Relaxed structures from a DFT study of Ge on Al's site at the Sb core of the 30° Shockley partial in AlSb (F-43m)

They can include metastable forms and reference structures, such as a clean host or a free molecule. Learned potentials proposed many of the starting structures, and made any amorphous part.

The defect in the dipole's cell (Al287GeSb288, charge -3), relaxed in r2SCAN:
576
Lattice="23.3494 -21.4254 1.0394 22.1577 21.4254 -0.9375 0 0 17.4789" pbc="T T T"
Sb 13.612 10.239 -0.416
Al 16.15 11.123 -0.273
Al 31.309 11.193 -0.307
Sb 18.732 6.684 -0.232
Sb 26.318 6.683 -0.181
Al 21.257 7.568 -0.187
Al 28.831 7.581 -0.233
Sb 21.235 10.243 -0.193
Sb 28.805 10.254 -0.227
Al 23.76 11.136 -0.179
Sb 16.182 13.807 -0.238
Al 18.721 14.694 -0.153
Al 26.294 14.713 -0.153
Sb 23.771 13.811 -0.132
Sb 18.786 17.371 -0.055
Sb 26.336 17.386 -0.057
Al 21.326 18.279 -0.02
Al 29.269 -3.117 0.24
Al 14.125 -3.093 0.27
Sb 34.463 -3.91 0.409
Al 34.445 -6.617 0.514
Al 11.675 -6.671 0.581
Sb 9.157 -7.576 0.684
Sb 11.64 -4.013 0.666
Al 6.702 -3.125 0.827
Al 37.023 -3.066 0.911
Sb 6.853 -0.449 1.022
Al 4.369 0.453 1.094
Sb 44.863 -0.464 1.182
Al 42.376 0.449 1.242
Sb 4.613 3.132 1.335
Sb 37.187 -0.404 1.373
Al 7.183 3.999 1.414
Sb 7.242 6.685 1.496
Al 37.575 4.087 1.623
Sb 12.397 2.955 1.727
Sb 37.619 6.748 1.663
Al 9.802 7.523 1.675
Al 12.343 11.16 1.745
Sb 35.067 3.266 1.812
Sb 14.891 6.623 1.837
Al 32.586 7.635 1.812
Sb 32.572 10.29 1.845
Ge 12.38 0.168 1.874
Al 14.911 3.917 1.903
Sb 30.094 6.687 1.942
Al 17.42 7.539 1.937
Sb 17.421 10.226 1.923
Sb 20.08 3.112 2.035
Al 30.156 4.012 2.002
Sb 22.528 6.674 2.005
Al 25.047 7.563 2.004
Sb 25.016 10.235 2.001
Al 19.954 11.12 1.989
Al 27.534 11.13 1.967
Sb 19.975 13.8 2.035
Sb 27.528 13.796 2.018
Sb 32.739 -0.45 2.114
Sb 27.653 3.112 2.061
Al 22.594 4 2.061
Al 22.505 14.698 2.061
Al 25.086 18.287 2.147
Sb 17.785 -0.458 2.202
Sb 25.306 -0.457 2.201
Al 20.266 0.441 2.19
Al 27.812 0.438 2.169
Sb 22.557 17.374 2.159
Sb 20.391 -18.296 2.403
Al 22.916 -17.393 2.369
Sb 22.991 -14.715 2.445
Al 22.992 -6.687 2.436
Sb 22.933 -4.014 2.354
Al 17.882 -3.127 2.365
Al 25.451 -3.129 2.364
Al 17.974 -13.801 2.509
Al 25.523 -13.825 2.454
Sb 17.98 -11.133 2.533
Sb 25.548 -11.146 2.478
Al 28.084 -10.266 2.528
Al 20.496 -10.245 2.48
Sb 20.474 -7.574 2.454
Sb 28.074 -7.585 2.491
Al 15.437 -6.691 2.53
Sb 15.387 -4.027 2.451
Sb 30.565 -4.012 2.468
Al 33.09 -3.076 2.525
Al 30.607 -6.692 2.57
Al 35.05 0.726 2.619
Sb 33.167 -11.195 2.673
Al 12.949 -10.295 2.663
Sb 12.951 -7.65 2.688
Sb 35.714 -7.562 2.731
Al 7.882 -6.724 2.888
Al 10.377 -3.148 2.937
Al 38.263 -6.706 2.976
Sb 7.883 -4.073 2.991
Sb 38.32 -4.025 3.072
Al 40.883 -3.147 3.178
Sb 3.054 -0.454 3.242
Al 7.972 0.393 3.33
Al 0.57 0.453 3.299
Sb 41.134 -0.476 3.41
Al 38.642 0.401 3.513
Sb 8.431 3.058 3.602
Sb 10.361 -0.593 3.772
Sb 38.794 3.103 3.758
Al 11.06 3.796 3.869
Sb 11.064 6.54 3.874
Al 36.367 7.625 3.87
Al 33.866 4.19 4.009
Sb 33.828 6.828 4.004
Al 13.587 7.511 3.992
Sb 13.604 10.22 3.951
Sb 16.248 3.072 4.125
Sb 18.717 6.662 4.135
Al 28.829 7.571 4.134
Sb 28.795 10.237 4.14
Al 16.141 11.119 4.096
Al 31.307 11.142 4.056
Sb 16.168 13.808 4.135
Sb 31.424 3.113 4.174
Al 18.766 3.981 4.197
Al 26.381 3.999 4.24
Sb 26.316 6.672 4.186
Al 21.243 7.552 4.181
Sb 21.225 10.229 4.175
Al 23.75 11.123 4.19
Sb 23.757 13.798 4.237
Al 18.709 14.693 4.222
Al 26.278 14.699 4.216
Sb 13.938 -0.489 4.26
Al 16.427 0.392 4.337
Al 31.519 0.416 4.323
Sb 23.872 3.108 4.257
Sb 18.766 17.371 4.328
Sb 26.31 17.369 4.312
Sb 21.537 -0.454 4.387
Sb 29.022 -0.459 4.398
Al 24.035 0.436 4.376
Al 21.305 18.28 4.358
Sb 24.154 -18.292 4.548
Al 21.657 -3.125 4.529
Al 19.139 -17.399 4.605
Al 26.7 -17.392 4.562
Sb 26.78 -14.712 4.64
Al 21.732 -13.823 4.638
Sb 24.261 -7.581 4.631
Al 19.21 -6.685 4.641
Sb 19.152 -4.017 4.56
Sb 26.733 -4.024 4.573
Al 14.118 -3.13 4.638
Al 29.256 -3.122 4.618
Sb 19.212 -14.719 4.678
Al 29.33 -13.845 4.716
Sb 29.361 -11.155 4.726
Sb 21.752 -11.146 4.663
Al 24.277 -10.257 4.659
Al 16.721 -10.245 4.729
Sb 16.701 -7.581 4.709
Al 26.789 -6.699 4.66
Sb 14.213 -11.148 4.839
Al 31.904 -10.267 4.834
Sb 31.917 -7.567 4.778
Sb 34.48 -3.91 4.774
Al 11.689 -6.841 4.901
Al 34.45 -6.619 4.88
Sb 11.7 -4.223 4.945
Sb 9.14 -7.63 5.043
Al 6.662 -3.123 5.197
Al 35.108 0.725 5.234
Al 37.062 -3.101 5.261
Sb 6.653 -0.45 5.464
Al 4.219 0.475 5.483
Sb 44.808 -0.461 5.577
Al 42.314 0.445 5.648
Sb 37.416 -0.473 5.723
Sb 4.596 3.137 5.71
Al 7.188 3.968 5.79
Sb 7.239 6.661 5.871
Al 37.601 4.088 5.962
Sb 37.627 6.748 6.034
Al 9.801 7.503 6.026
Sb 12.408 3.009 6.143
Sb 35.11 3.241 6.137
Al 12.34 11.153 6.11
Sb 14.895 6.645 6.206
Al 32.58 7.639 6.219
Sb 32.569 10.291 6.235
Al 14.931 3.953 6.274
Al 30.146 4.014 6.341
Sb 30.088 6.688 6.314
Al 17.427 7.543 6.305
Sb 17.422 10.226 6.29
Al 27.531 11.119 6.336
Sb 20.072 3.107 6.402
Sb 27.644 3.111 6.431
Al 22.589 3.993 6.43
Sb 22.524 6.668 6.373
Al 25.044 7.557 6.371
Sb 25.012 10.229 6.37
Al 19.955 11.116 6.357
Sb 19.975 13.793 6.402
Sb 27.521 13.785 6.383
Al 22.502 14.693 6.43
Sb 17.744 -0.461 6.543
Sb 32.956 -0.391 6.467
Al 12.758 0.35 6.499
Al 20.238 0.435 6.545
Sb 22.55 17.367 6.526
Al 25.073 18.281 6.515
Sb 25.278 -0.462 6.589
Al 27.772 0.438 6.569
Al 22.901 -17.392 6.743
Sb 22.928 -4.018 6.73
Al 17.877 -3.128 6.738
Al 25.445 -3.132 6.738
Sb 10.335 -0.734 6.678
Sb 20.373 -18.298 6.779
Sb 22.985 -14.714 6.817
Al 25.518 -13.822 6.827
Sb 25.548 -11.143 6.848
Sb 20.473 -7.575 6.83
Al 22.99 -6.69 6.81
Sb 15.386 -4.038 6.819
Sb 30.59 -3.992 6.832
Al 17.978 -13.798 6.878
Sb 17.979 -11.131 6.907
Al 28.085 -10.26 6.897
Al 20.496 -10.246 6.854
Sb 28.084 -7.577 6.859
Al 15.432 -6.703 6.9
Al 30.619 -6.677 6.935
Al 33.12 -3.042 6.882
Sb 33.167 -11.211 7.036
Al 12.95 -10.307 7.052
Sb 12.949 -7.665 7.077
Sb 35.709 -7.567 7.102
Al 10.423 -3.338 7.119
Al 7.876 -6.743 7.247
Sb 7.878 -4.092 7.338
Al 38.254 -6.705 7.356
Sb 38.3 -4.021 7.469
Al 40.86 -3.137 7.562
Sb 2.996 -0.463 7.639
Al 8.095 0.38 7.621
Al 0.538 0.46 7.682
Sb 41.043 -0.458 7.832
Al 38.542 0.478 7.971
Sb 8.487 3.045 7.975
Sb 38.775 3.153 8.146
Al 36.368 7.612 8.248
Al 11.079 3.871 8.278
Sb 11.068 6.589 8.251
Sb 13.609 10.233 8.321
Al 33.864 4.066 8.353
Sb 33.853 6.735 8.366
Al 13.6 7.531 8.367
Al 31.302 11.17 8.427
Sb 16.259 3.097 8.498
Sb 31.389 3.139 8.534
Sb 18.723 6.672 8.506
Al 28.826 7.57 8.506
Sb 21.229 10.235 8.546
Sb 28.798 10.24 8.511
Al 16.148 11.119 8.465
Sb 16.178 13.804 8.502
Al 31.607 0.476 8.611
Sb 23.871 3.108 8.628
Al 18.779 3.993 8.568
Al 26.382 4.002 8.611
Sb 26.312 6.675 8.558
Al 21.25 7.558 8.552
Al 23.755 11.128 8.56
Sb 23.763 13.803 8.606
Al 18.717 14.691 8.589
Al 26.285 14.705 8.582
Sb 14.003 -0.481 8.749
Sb 29.103 -0.45 8.731
Al 16.48 0.424 8.717
Sb 18.779 17.368 8.689
Sb 26.325 17.377 8.671
Al 21.317 18.277 8.729
Sb 21.501 -0.455 8.756
Al 24.004 0.435 8.753
Sb 24.15 -18.288 8.918
Al 26.695 -17.388 8.936
Sb 19.141 -4.016 8.936
Sb 26.744 -4.017 8.94
Al 21.648 -3.125 8.902
Al 19.137 -17.392 8.984
Sb 26.778 -14.709 9.013
Al 21.731 -13.821 9.011
Sb 21.755 -11.144 9.035
Al 24.28 -10.255 9.03
Sb 24.268 -7.579 9
Al 19.2 -6.687 9.015
Al 26.796 -6.693 9.027
Al 14.115 -3.146 8.998
Al 29.27 -3.118 8.98
Sb 19.21 -14.714 9.052
Al 29.33 -13.846 9.082
Sb 29.36 -11.156 9.093
Al 16.713 -10.25 9.104
Sb 16.689 -7.583 9.087
Sb 31.913 -7.57 9.145
Sb 34.463 -3.912 9.148
Sb 14.204 -11.153 9.232
Al 31.904 -10.272 9.195
Al 11.682 -6.772 9.262
Al 34.444 -6.62 9.251
Sb 11.667 -4.137 9.304
Sb 9.145 -7.605 9.41
Al 6.688 -3.13 9.561
Al 37.022 -3.067 9.651
Sb 6.755 -0.452 9.78
Al 4.288 0.46 9.806
Sb 44.834 -0.468 9.962
Al 42.355 0.448 10.003
Sb 37.189 -0.405 10.116
Sb 4.613 3.131 10.068
Al 7.203 3.963 10.151
Sb 7.244 6.661 10.231
Al 37.575 4.087 10.371
Sb 37.619 6.748 10.421
Al 9.797 7.527 10.404
Sb 12.427 3.043 10.525
Al 12.343 11.161 10.481
Sb 35.067 3.266 10.555
Sb 14.906 6.666 10.579
Al 32.587 7.641 10.554
Sb 32.571 10.299 10.589
Sb 10.28 -0.62 10.651
Al 14.946 3.977 10.652
Al 30.158 4.015 10.742
Sb 22.528 6.674 10.744
Sb 30.096 6.691 10.683
Al 17.438 7.557 10.678
Al 25.047 7.565 10.743
Sb 17.429 10.239 10.663
Sb 25.019 10.238 10.74
Al 19.962 11.127 10.729
Al 27.538 11.135 10.704
Sb 27.536 13.802 10.75
Sb 20.076 3.113 10.775
Sb 27.654 3.114 10.8
Al 22.593 3.998 10.8
Sb 19.983 13.806 10.775
Al 22.514 14.702 10.802
Sb 17.729 -0.45 10.943
Sb 25.314 -0.457 10.931
Sb 32.742 -0.45 10.854
Al 12.673 0.375 10.899
Al 20.229 0.44 10.927
Al 27.818 0.44 10.904
Sb 22.57 17.378 10.899
Al 25.103 18.289 10.884
Sb 20.384 -18.297 11.147
Al 22.907 -17.391 11.115
Sb 22.934 -4.016 11.095
Al 17.865 -3.121 11.112
Al 25.452 -3.128 11.103
Sb 22.988 -14.714 11.188
Al 25.519 -13.823 11.199
Sb 25.547 -11.145 11.219
Al 20.496 -10.247 11.223
Sb 20.475 -7.576 11.197
Sb 28.075 -7.584 11.228
Al 22.993 -6.689 11.177
Sb 15.367 -4.022 11.201
Sb 30.566 -4.013 11.206
Al 17.973 -13.801 11.253
Sb 17.98 -11.133 11.278
Al 28.083 -10.263 11.264
Al 15.419 -6.687 11.274
Al 30.608 -6.693 11.305
Al 33.09 -3.076 11.263
Sb 33.166 -11.193 11.406
Al 12.935 -10.25 11.427
Al 10.396 -3.112 11.45
Al 35.052 0.726 11.361
Sb 12.915 -7.59 11.464
Sb 35.714 -7.562 11.469
Al 7.892 -6.719 11.617
Al 38.262 -6.706 11.716
Sb 7.911 -4.068 11.703
Sb 38.319 -4.025 11.813
Al 40.882 -3.148 11.923
Al 8.228 0.404 11.928
Sb 3.083 -0.453 12.006
Al 0.592 0.452 12.06
Sb 41.128 -0.478 12.171
Al 38.637 0.397 12.263
Sb 8.493 3.075 12.345
Sb 38.795 3.098 12.501
Al 11.079 3.904 12.645
Sb 11.073 6.615 12.622
Al 36.36 7.651 12.618
Al 33.866 4.196 12.75
Sb 33.827 6.836 12.747
Al 13.606 7.544 12.741
Sb 13.613 10.245 12.693
Al 16.151 11.133 12.837
Al 31.317 11.174 12.797
Sb 16.262 3.109 12.873
Sb 31.425 3.117 12.914
Al 18.787 3.997 12.943
Sb 18.728 6.676 12.878
Sb 26.323 6.682 12.926
Al 21.254 7.563 12.923
Al 28.835 7.588 12.873
Sb 21.237 10.24 12.915
Sb 28.805 10.258 12.88
Al 23.762 11.135 12.93
Sb 16.176 13.82 12.875
Sb 23.878 3.113 12.995
Al 26.386 4.007 12.978
Sb 23.777 13.81 12.976
Al 18.718 14.7 12.963
Al 26.302 14.713 12.954
Sb 26.352 17.387 13.045
Sb 13.935 -0.466 13.114
Sb 21.55 -0.452 13.099
Sb 29.025 -0.458 13.135
Al 16.432 0.437 13.109
Al 24.047 0.44 13.102
Al 31.521 0.419 13.061
Sb 18.779 17.377 13.069
Al 21.321 18.282 13.099
Sb 24.163 -18.292 13.286
Al 19.138 -17.399 13.349
Al 26.71 -17.397 13.3
Sb 19.145 -4.013 13.299
Sb 26.735 -4.023 13.311
Al 21.654 -3.123 13.266
Sb 19.214 -14.72 13.42
Sb 26.784 -14.715 13.381
Al 21.733 -13.824 13.381
Al 29.332 -13.841 13.443
Sb 21.755 -11.147 13.404
Al 24.28 -10.257 13.401
Sb 16.693 -7.576 13.448
Sb 24.265 -7.581 13.371
Al 19.204 -6.683 13.379
Al 26.792 -6.697 13.399
Al 14.09 -3.123 13.383
Al 29.258 -3.122 13.356
Sb 29.362 -11.151 13.459
Al 16.717 -10.239 13.469
Sb 31.916 -7.562 13.515
Sb 34.479 -3.91 13.514
Sb 14.2 -11.114 13.596
Al 31.903 -10.261 13.568
Al 11.643 -6.64 13.649
Al 34.45 -6.618 13.619
Sb 11.588 -3.969 13.685
Sb 9.149 -7.591 13.785
Al 6.723 -3.13 13.93
Al 37.06 -3.102 14.001
Al 35.103 0.726 13.976
Sb 6.921 -0.457 14.108
Al 4.425 0.452 14.17
Sb 44.832 -0.46 14.333
Al 42.332 0.446 14.398
Sb 4.633 3.132 14.435
Sb 37.407 -0.474 14.468
Al 7.203 4.001 14.511
Sb 7.246 6.688 14.596
Al 37.599 4.088 14.699
Sb 37.629 6.747 14.765
Al 9.8 7.543 14.777
Sb 12.41 3.053 14.886
Sb 35.109 3.242 14.877
Al 12.345 11.166 14.854
Al 14.939 3.974 15.024
Sb 14.905 6.665 14.952
Al 17.437 7.557 15.048
Al 32.583 7.658 14.959
Sb 17.431 10.24 15.03
Sb 32.57 10.315 14.977
Sb 20.089 3.117 15.144
Al 30.148 4.024 15.079
Sb 22.536 6.68 15.114
Sb 30.093 6.7 15.052
Al 25.055 7.572 15.11
Sb 25.027 10.246 15.111
Al 19.964 11.127 15.097
Al 27.546 11.146 15.078
Sb 19.988 13.804 15.141
Sb 27.548 13.816 15.127
Sb 32.952 -0.39 15.208
Sb 27.648 3.116 15.169
Al 22.603 4.005 15.17
Al 22.519 14.703 15.168
Al 25.113 18.293 15.25
Sb 17.806 -0.451 15.26
Sb 25.282 -0.459 15.32
Al 12.653 0.389 15.291
Al 20.287 0.444 15.263
Al 27.776 0.442 15.304
Sb 22.58 17.379 15.263
Sb 20.382 -18.298 15.518
Al 22.911 -17.396 15.482
Al 22.991 -6.687 15.546
Sb 22.931 -4.015 15.464
Al 17.866 -3.119 15.474
Al 25.447 -3.129 15.474
Sb 22.991 -14.717 15.557
Al 17.979 -13.797 15.616
Al 25.523 -13.824 15.567
Sb 17.982 -11.13 15.642
Sb 25.552 -11.144 15.588
Al 28.088 -10.259 15.634
Al 20.498 -10.245 15.591
Sb 20.474 -7.574 15.564
Sb 28.085 -7.576 15.598
Al 15.424 -6.686 15.636
Sb 15.367 -4.027 15.562
Sb 30.59 -3.991 15.572
Al 33.119 -3.042 15.622
Al 30.62 -6.677 15.675
Sb 33.167 -11.181 15.777
Al 12.927 -10.214 15.789
Sb 35.712 -7.557 15.843
Sb 12.902 -7.546 15.818
Al 7.906 -6.696 15.995
Al 10.429 -3.073 15.979
Al 38.258 -6.7 16.097
Sb 7.933 -4.039 16.093
Sb 38.304 -4.017 16.209
Al 40.865 -3.135 16.299
Sb 3.138 -0.45 16.343
Al 8.169 0.448 16.335
Al 0.64 0.451 16.401
Sb 10.566 -0.516 16.608
Sb 41.042 -0.457 16.568
Al 38.541 0.478 16.708
Sb 8.461 3.112 16.711
Sb 38.778 3.153 16.88
Al 11.064 3.9 17.017
Sb 11.066 6.613 16.989
Al 36.366 7.618 16.968
Al 33.862 4.068 17.091
Sb 33.852 6.738 17.101
Al 13.6 7.536 17.113
Sb 16.281 3.108 17.236
Sb 14.178 -0.46 17.345
Sb 31.388 3.14 17.272
Al 18.792 4.008 17.308
Al 16.601 0.448 17.445
Al 31.602 0.477 17.351
Sb 23.878 3.112 17.368
Al 26.387 4.009 17.351
Sb 21.521 -0.451 17.489
Sb 29.097 -0.449 17.472
Al 24.018 0.438 17.49
Al 21.651 -3.123 17.635
Sb 24.171 -18.292 17.652
Al 19.141 -17.392 17.721
Al 26.716 -17.399 17.665
Sb 26.788 -14.717 17.748
Al 21.734 -13.821 17.749
Sb 24.268 -7.577 17.738
Al 19.202 -6.686 17.746
Sb 19.145 -4.016 17.662
Sb 26.743 -4.016 17.678
Sb 19.213 -14.714 17.789
Al 29.334 -13.838 17.817
Sb 21.757 -11.144 17.772
Sb 29.361 -11.15 17.831
Al 24.282 -10.254 17.768
Al 16.715 -10.247 17.836
Sb 16.692 -7.582 17.813
Al 26.796 -6.693 17.767
Sb 14.202 -11.145 17.932
Al 31.904 -10.264 17.943
Sb 31.913 -7.564 17.889
